Computed values

Y2Mo4Al3B6 [No. 166] | r2SCAN+rVV10 | magnetic moment per atom: 0.00 μB per atom